r2SCAN predicts that the (101) surface of Ag2BiF5 [Pnma] has a surface energy per unit area of 0.34 J m-2.
HSE06 gives ZnIBr [Pmmn, orthorhombic] a computed bandgap of 3.14 eV.
r2SCAN+U gives Ti24Ta2O53 [C2] an atomic volume of 11.4 Å3/atom.
HSE06 predicts that Sr₆Nb₂O₁₁ [P1, triclinic] has a computed minimum direct band gap of 4.41 eV.
DD-RSH-CAM with spin-orbit coupling gives SeO₂ (selenium dioxide) [Ama2, orthorhombic] a computed bandgap difference (lowest direct − fundamental, DD-RSH-CAM) of 0.59 eV.
r2SCAN predicts that W₂SeS₃ [P6₃/mmc, hexagonal] has a magnetic moment of 0.00 Bohr magnetons per atom.
r2SCAN+rVV10 gives MgAl₂GeAs₄ [Pmn2₁, orthorhombic] a magnetic moment of 0.00 Bohr magnetons per atom.
r2SCAN+U+rVV10 predicts that the (100) surface plane of Tl₂Ti₅O₁₁ [C2/m, monoclinic] has an ionization potential (IP) of 5.46 eV.